reaction Al(iPr-amd)(CH3)2* → Al(iPr-amd)(CH3)* + CH3* on Al-terminated θ-CuAl2(001), iPr-amd: N,N'-diisopropylacetamidinate; RPBE//rev-vdW-DF2 (remark: the barrier may be too low, as DFT didn't follow the whole path; the reactant is unbound in this method, so this means little; the top lies below the separated reactants or products); activation barrier from the adsorbed reactant -0.06 eV
CoHCl* → CoCl* + H* on Co(0001); rev-vdW-DF2 (remark: this method missed its lab check); activation barrier from the adsorbed reactant 0.20 eV
loss of one H atom from adsorbed C2H5 to the Co/Si-terminated CoSi(100) surface, leaving CH3CH* and H*; RPBE//rev-vdW-DF2; activation barrier from the adsorbed reactant 0.55 eV
NH2* → NH* + H* on Ru(0001) at a NH precoverage of 9.8 nm⁻², 1.02 nm² cell; RPBE//rev-vdW-DF2 (remark: the layer rearranges into a higher form than its reference, and a lower one may exist; the barrier may be too high, as the path starts above the reactants' lowest state); activation barrier from the adsorbed reactant 1.30 eV
reaction Si(CH3)2(N(C(CH3)(NCH(CH3)2))(CH(CH3)2))* → Si(CH3)(N(C(CH3)(NCH(CH3)2))(CH(CH3)2))* + CH3* on Cu(111); optB88-vdW//rev-vdW-DF2 (remark: the same calculation in rev-vdW-DF2 missed its lab check; a lower path, on which other bonds change too, may exist; the barrier may be too low, as DFT didn't follow the whole path); activation barrier from the adsorbed reactant 1.61 eV
CH3* dissociation to CH2* and H* on the Mo(110) surface at a precoverage of 7.1 CH3 nm⁻², 1.12 nm² cell; r2SCAN+rVV10//rev-vdW-DF2 (remark: the same calculation in rev-vdW-DF2 missed its lab check on clean surfaces' barriers); activation barrier from the adsorbed reactant 0.62 eV; energy of the transition state less that on the clean surface, both relative to the gas 0.78 eV
SiH3SiH2* → SiH3* + SiH2* on the Si-terminated ZrSi2(021) surface (c < a < b); RPBE//rev-vdW-DF2; activation barrier from the adsorbed reactant 0.51 eV
dissociation of adsorbed SiICH3 into adsorbed CH3 and SiI on the Si-terminated (112) surface of tetragonal MoSi2; rev-vdW-DF2 (remark: this method missed its lab check; the surface itself rearranges); activation barrier from the adsorbed reactant 1.18 eV
reaction Mo(N(CH3)2)3N* → Mo(N(CH3)2)2N* + N(CH3)2* on Mo/N-terminated β-Mo2N(001); rev-vdW-DF2 (remark: this method missed its lab check); activation barrier from the adsorbed reactant 0.65 eV
AlH3I(ads) → AlH2I(ads) + H(ads) on Al-terminated Al3Ti(110); rev-vdW-DF2 (remark: this method missed its lab check); activation barrier from the adsorbed reactant 0.11 eV
loss of one H atom from adsorbed CH3C(CH3)O to the N/Ti-terminated TiN(100) surface, leaving CH3C(CH2)O* and H*; rev-vdW-DF2 (remark: this method missed its lab check); activation barrier from the adsorbed reactant 0.95 eV; energy of the transition state relative to the gas-phase reactant -0.01 eV
CH3CH(ads) → CH2CH(ads) + H(ads) on Si-terminated C54-phase TiSi2(111); RPBE//rev-vdW-DF2; activation barrier from the adsorbed reactant 0.73 eV